Calculated properties

r2SCAN+rVV10 run on AlN(10-10), with one OH on each top Al and one H on each top N, after adsorbing 4.3 HCl per nm², cell area 0.93 nm² (remark: a rebuilt layer, which a real surface needn't reach; the starting surface has a lower form) finished: mean q_Bader(Al) before modification, lifted surface Al bonded to 1 added Cl atoms = 2.52 e, final mean Bader charge on lifted surface Al with 1 bonds to added Cl = 2.56 e
DFT-r2SCAN run on Si-I, vacancy paired with a H interstitial, charge -1, C3v symmetry, atom: the defect's H, with 1 Si as neighbours (remark: the ground state's spin is unsure) finished: maximum eigenvalue of the atom's 3×3 on-site Hessian block (all other atoms frozen) = 16.5 eV/Å², on-site force constant along the intermediate principal axis (all other atoms fixed) = 1.09 eV/Å², lowest eigenvalue of the single-atom Hessian (all other atoms frozen) = 1.08 eV/Å², harmonic zero-point energy difference (H minus D) = 57 meV
PBEsol + Boltzmann transport run on CsCl-type IrAl(110) with one surface Ir vacancy per cell, lateral cell area of 101 Å² (remark: the same calculation in r2SCAN missed its lab check on pure metals; a wider cell would probably scatter more) finished: diffuse scattering fraction 1 - p (0 for specular scattering) = 0.466, excess resistivity × film thickness per surface, thick-film limit, mean over current directions = 19.01 μΩ cm nm, excess resistivity × film thickness per surface, thick-film limit, for current flow along [001] = 16.20 μΩ cm nm, excess resistivity × film thickness per surface, thick-film limit, for current flow along [1-10] = 21.70 μΩ cm nm, diffuse surface scattering cross section per defect = 23.6 Å², increase in ρt over the clean surface, normalized to 1 defect per nm² = 9.63 μΩ cm nm
r2SCAN+rVV10 run on W interstitial within a freestanding 2H-WSe2 monolayer (remark: the same atoms are lower as another defect; such values missed their lab check) finished: (1+/0) charge transition level above the VBM = 0.37 eV, (1+/0) charge transition level below the CBM = 1.33 eV, charge-state transition energy E(+1/0) on the absolute vacuum scale = -4.98 eV, (0/1-) charge transition level above the VBM = 1.67 eV, (0/1-) charge transition level below the CBM = 0.03 eV, charge-state transition energy E(0/-1) on the absolute vacuum scale = -3.67 eV
HSE06 (relaxed in HSE06) run on self-trapped holes (a peroxide at charge +2) in amorphous In-Ga-Zn oxide (In:Ga:Zn = 4:1:1), on atoms within a few Å of an O site at the top of the valence band, originally bonded to Zn at 2.01 Å, Zn at 2.02 Å, In at 2.13 Å, In at 2.27 Å (remark: a learned potential made the glass; not checked against measurements, and a related check on crystals missed; one site in one model) finished: (2+/0) charge transition level below the CBM = 1.14 eV, (2+/1+) charge transition level below the CBM = 0.62 eV, (1+/0) charge transition level below the CBM = 1.65 eV, (2+/0) charge transition level above the VBM = 1.07 eV, (2+/1+) charge transition level above the VBM = 1.58 eV, (1+/0) charge transition level above the VBM = 0.55 eV
r2SCAN with semicore states run on amorphous In2O3 (a-In2O3), O atom (bonded to 4 In at 2.10 to 2.26 Å), sample 2, generated by quenching, no defect introduced (remark: such values missed their lab check; a learned potential made the glass) finished: C_Q (e²qQ/h) of ¹⁷O = -2.21 MHz
HSE06 + Boltzmann transport with a constant mean free path run on orthorhombic Y3Pd2Si3 (Cmcm), crystal structure from r²SCAN, cell edges a, b, c in order of increasing length (remark: the same calculation in r2SCAN missed its lab check; so anisotropic that a polycrystal's value can lie far from the mean) finished: 1/(e·abs(mean RH)) at 295 K = 1.09 ×10²² cm⁻³, carrier Hall mobility normalised to a mean free path of 1 nm at 295 K = 1.71 cm2/V·s
PBEsol on r2SCAN geometries run on midpoint of 1/3[1-100] slip on (0001) in random hcp Ru0.833W0.167, without solute segregation (remark: not checked against measurements) finished: generalised stacking fault energy = 848 mJ/m²
DFT-PBEsol run on Pt(111), with a quarter layer of O in fcc hollows (2×2), band of the antisymmetric Pt-O stretch of O bonded to three Pt (8 modes per cell), simulation cell of 1.1 nm² (remark: such values missed their lab check in r2SCAN+rVV10) finished: intensity-weighted ⟨ν̃_harm⟩ = 416 cm^-1
a collision-limit estimate on PBE0-D3(BJ) run on gas-phase reaction Se(hmds)2 → Se(hmds) + hmds, hmds: bis(trimethylsilyl)amido (remark: not checked against measurements) finished: log10 of an upper bound on the high-pressure rate constant in s⁻¹ at 200 °C = -2.7, log10 of an upper bound on the high-pressure rate constant in s⁻¹ at 300 °C = 1.7, log10 of an upper bound on the high-pressure rate constant in s⁻¹ at 400 °C = 4.8
LAK on r2SCAN geometries run on amorphous In-Ga-Zn-O (In:Ga:Zn = 1:1:2), In atom (bonded to 4 O; to 5 O without the defect; 2.91 Å from the defect) at an O vacancy (charge 0; the missing O was bonded to 3 In and 1 Zn; nearest metals In at 1.8 Å, Zn at 1.8 Å, In at 2.2 Å, In at 2.9 Å and Zn at 3.7 Å) (remark: such values missed their lab check, which had only other elements; a learned potential made the glass) finished: ¹¹⁵In nuclear quadrupole coupling constant (C_Q) = -389 MHz
ωB97X-D3(BJ) run on gas-phase addition of HI to WOF4 to form W(OH)F4I finished: hydrogen–iodine distance across the broken bond in the product = 3.34 angstrom, H–I Mayer bond order in the product (broken bond) = 0.00, new W–I bond length in the product = 2.65 angstrom, Mayer's bond order for the new tungsten-iodine bond in the reaction product = 1.11, new H–O bond length in the product = 0.96 angstrom, Mayer's bond order for the new hydrogen-oxygen bond in the reaction product = 0.92
RPBE//rev-vdW-DF2 run on CH4* → CH3* + H* on Si-terminated HfSi(210) (b < c < a) finished: activation barrier relative to the adsorbed reactant = 1.19 eV, energy of the activated complex relative to the reactant in the gas phase = 1.26 eV
transition-state theory on optB88-vdW//r2SCAN+rVV10 run on a-TiO2 slab with 4.1 surface OH per nm², reaction Ru(tmm)(CO)3 → Ru(tmm)(CO)2* + CO (Ru(tmm)(CO)3 = tricarbonyl(trimethylenemethane)ruthenium) at a full inhibitor layer of acetic acid (bound by AcOH + OH* → C2H3O2* + H2O; 4.1 per nm²), less one molecule per cell,, lateral cell area 1.46 nm², under 10 Pa of gas (remark: not checked against measurements; from a constrained structure, not a true saddle; one patch of a glass that a learned potential made; with estimated vibrations) finished: common logarithm of the forward reaction rate coefficient (per second, from the adsorbed state) at 250 °C = -3.5
LC-ωPBE-D3(BJ)/SMD//B3LYP-D4 with no outer waters run on aqueous equilibrium [Cu(H2O)4]⁺ + S2O3²⁻ ⇌ [Cu(S2O3)(H2O)3]⁻ + H2O, ligand, in any protonation state: thiosulfate (remark: the same calculation in ωB97M-V/SMD missed its lab check; the method's mean absolute error on like measurements is 8.8 log units) finished: decadic logarithm of the complexation constant at 25 °C = 16.0
optB86b-vdW on r2SCAN geometries run on cubic HfN (Fm-3m), Au diffusing by the vacancy mechanism, Hf-site species + V_Hf pair, chemical-potential range cut off by elemental precipitation or spontaneous vacancies, stability against other compounds not imposed (remark: the same calculation in r2SCAN missed its lab check; diffusion in real samples may be far faster) finished: activation energy for diffusion including vacancy formation in the hafnium-rich limit = 4.84 eV, activation energy for diffusion including vacancy formation in the nitrogen-rich limit = 3.18 eV